S at the fcc Cu Σ13(510)[001] STGB, 1.02 solute atoms per nm² by RPBE (remark: the same calculation in r2SCAN missed its lab check) => segregation energy from its most stable site in bulk Cu (negative if bound) (most stable site) -0.90 eV